Computed values

crystal; space group; functional; result
Pb2PdLi2; No. 70; DFT (r2SCAN); "bandwidth of hyperbolic dispersion 0.00 eV; mean interband ε″ (800–2500 nm) 27"
C12H24N2O2; No. 14; r2SCAN+rVV10 shifted to the HSE06 gap; "absorption threshold for vertical transitions at α = 1 μm⁻¹ 6.75 eV; calculated absorption threshold measured from the band-gap energy 0.45 eV; absorption threshold for vertical transitions at α = 10 μm⁻¹ 7.72 eV; direct contribution to the absorption coefficient at 589 nm 0.00 per μm; ideal solar cell efficiency for a 0.5 μm thick absorber with direct absorption only 0.0 %"
NbHfSb; No. 62; DFT (r2SCAN); "n(Hf 5d) per atom summed over filled states 3.2; occupied Hf 5d band centre relative to E_F -2.57 eV; n(Nb 4d) per atom summed over filled states 4.5; occupied Nb 4d band centre relative to E_F -2.36 eV; n(Sb 5s) per atom summed over filled states 1.4; occupied Sb 5s band centre relative to E_F -11.03 eV"
Ag2NiY8; No. 12; DFT (r2SCAN); N(E_F) 0.80 per eV per atom
LaSr2Si4; No. 71; DFT (r2SCAN); "imaginary part of the interband dielectric function at 3 eV 13; imaginary part of the interband dielectric function at 5 eV 6.6"
MgGa6Sn; P4/mmm; DFT (r2SCAN); "closest Ga–Ga contact distance 2.91 Å; shortest Ga–Sn bond length 2.91 Å; shortest Mg–Ga bond length 2.91 Å"
PuY4Se5; No. 71; DFT (r2SCAN); Fermi-level DOS including spin-orbit effects 0.58 per eV per atom
MgHf3Fe8; R3m; DFT (r2SCAN); "modulus of rigidity 80.3 GPa; modulus of elasticity 200 GPa; Poisson coefficient 0.25; density ρ 9.76 g/cc; incompressibility K 133 GPa; universal anisotropy factor A_U 0.25"